Calculated properties

monoclinic Ge1 Nb8 Sn2 [C2/m, No. 12] by r2SCAN meta-GGA → states at the Fermi level 0.66 per eV per atom
orthorhombic Ge1 Ir1 La1 Si1 [Cmcm, No. 63] by r2SCAN meta-GGA → states at the Fermi level 0.45 per eV per atom
monoclinic Ga1 La2 Zn2 [C2/m, No. 12] by r2SCAN meta-GGA → states at the Fermi level 0.56 per eV per atom
monoclinic Au1 Eu1 Gd1 Te3 [P2₁/m, No. 11] by r2SCAN+rVV10 → states at the Fermi level 0.17 per eV per atom
monoclinic Ag2 Pt1 Sr8 [C2/m, No. 12] by r2SCAN meta-GGA → states at the Fermi level 0.74 per eV per atom
Y2CrCoSi2C [Cm] by r2SCAN meta-GGA → states at the Fermi level 0.40 per eV per atom
Ca2Pd5SnGe2 [P4/mbm] by r2SCAN meta-GGA → states at the Fermi level 0.42 per eV per atom
Au2Zn3Ga [Pmc21] by r2SCAN meta-GGA → states at the Fermi level 0.27 per eV per atom
hexagonal Ag5 Co3 F12 [P6̄2m, No. 189] by r2SCAN+U → states at the Fermi level 0.60 per eV per atom
RbBaCrS4 [P21/m] by r2SCAN+rVV10 → states at the Fermi level 0.35 per eV per atom
tetragonal Bi2 Rh1 Ti4 [I4/mcm, No. 140] by r2SCAN meta-GGA → states at the Fermi level 0.39 per eV per atom
tetragonal Au14 Sn1 Zn1 [P4/mmm, No. 123] by r2SCAN meta-GGA → states at the Fermi level 0.30 per eV per atom
hexagonal Al6 Ge2 Ir1 [P6̄2m, No. 189] by r2SCAN meta-GGA → states at the Fermi level 0.16 per eV per atom
Zr2Co2Pt [P4/mbm] by r2SCAN meta-GGA → states at the Fermi level 0.64 per eV per atom
tetragonal H2 La1 Rh1 [P4/mmm, No. 123] by r2SCAN meta-GGA → states at the Fermi level 0.35 per eV per atom
MnFeRhSi [F-43m] by r2SCAN meta-GGA → states at the Fermi level 0.37 per eV per atom
orthorhombic Co6 Mg1 Zn6 [Immm, No. 71] by r2SCAN meta-GGA → states at the Fermi level 0.39 per eV per atom
hexagonal Mo1 Se4 Ta1 [P6̄m2, No. 187] by r2SCAN+rVV10 → states at the Fermi level 0.25 per eV per atom
Mg5Au4Zn2 [C2/m] by r2SCAN meta-GGA → states at the Fermi level 0.23 per eV per atom
tetragonal Co1 Fe1 Mn14 [P4/mmm, No. 123] by r2SCAN meta-GGA → states at the Fermi level 0.62 per eV per atom
cubic Ag3 K1 Se4 V1 [P4̄3m, No. 215] by r2SCAN+rVV10 → states at the Fermi level 0.19 per eV per atom
orthorhombic Ir1 Ru1 V2 [Amm2, No. 38] by r2SCAN meta-GGA → states at the Fermi level 0.58 per eV per atom
tetragonal zirconium(II) hydride by r2SCAN meta-GGA → states at the Fermi level 0.18 per eV per atom
tetragonal Ag1 Pd3 Sr2 Zn4 [P4̄m2, No. 115] by r2SCAN meta-GGA → states at the Fermi level 0.38 per eV per atom